Computed values

SevenNet-l3i5 (machine-learned potential) predicts that Rh₃CoGa₂ [P2/m] has a frequency of the lowest Γ-point optical mode (negative values denote imaginary frequencies) of 66.27 cm⁻¹.